{"formula": "HfZrO4", "sg": "Pc", "case": "Cu on Hf's site, an ordered alloy, in its lowest form at each charge", "xc": "DD-r²SCAN", "remark": "not checked against measurements", "relaxation volume for q = -2, E_F at the VBM [Å^3]": 1.3, "Ω_rel for q = -2 with E_F at the conduction-band minimum [Å^3]": -3.0}
{"formula": "Ru (ruthenium)", "sg": "P63/mmc", "case": "Ru self-interstitial (Ru_{i}), Ru–Ru dumbbell centered on the Ru lattice site, lowest-energy dumbbell identified", "xc": "DFT (r2SCAN)", "relaxation volume V_rel calculated with a supercell of 96 lattice sites [Å^3]": 26.7, "vibrational contribution to the formation entropy [k_B]": 12.8, "QTAIM charge of the Ru interstitial atom [e]": -0.02}
{"formula": "CuAu-I ordered InGaAs2", "case": "defect pair of H in an interstitial position and Si at the In position (H_{i}–Si_{In}), ordered alloy, lowest-energy configuration for each charge state", "xc": "hybrid DFT (HSE06)", "remark": "not checked against measurements", "relaxation volume in charge state 0 [Å^3]": -12.2, "slope of the defect formation energy versus biaxial strain in the (001) plane (tensile positive) for charge state 0 [meV/%]": 46, "lower limit over orientations of the formation energy vs. tensile strain slope, [100] uniaxial stress in the tetragonal setting, charge 0 [meV/%]": 18, "max ∂E_form/∂ε for uniaxial stress along tetragonal [100], tension positive, maximum taken over orientations, charge state q = 0 [meV/%]": 28}
{"formula": "Ru2Si", "sg": "Pnma", "case": "off-center C on the Si site", "xc": "DFT (r2SCAN)", "relaxation volume V_rel calculated with a supercell of 192 lattice sites [Å^3]": -0.5, "separation between the defect atom and its nearest Ru neighbour [Å]": 1.99, "displacement of the C defect atom from its site center [Å]": 1.22, "QTAIM charge of the C defect atom [e]": -0.73}